{"compound": "amorphous SiO2 with 4.1 OH per nm²", "system": "reaction OH* + Si(nBu)(OH)3 → C4H11O3Si* + H2O (Si(nBu)(OH)3 = butyltrihydroxysilane), 1.45 nm² cell", "method": "HSE06-D3(BJ)//r²SCAN+rVV10", "remark": "r2SCAN+rVV10 missed its lab check on barriers; one patch of a glass that a learned potential made; the reference surface relaxed to a lower form; the slab has a lower form", "transition-state energy relative to the separated reactants [eV]": 0.04}